HISS run on an O vacancy with added Cl near the interface of amorphous Al2O3 on bixbyite In2O3(001), 1.9 Å into the amorphous Al2O3 from interface 1 (remark: one site in one model; shallow levels aren't counted) finished: energetically favored defect charge across the full bandgap of bixbyite In2O3 = 1 e